Ba3SnN (space group P63/mmc), (11-20) surface, film thickness 7.6 Å; DFT (r2SCAN); work function: 2.18 eV
Pt3Ga (space group I4/mcm), (101) surface, film thickness 9.0 Å; hybrid DFT (HSE06); work function: 5.14 eV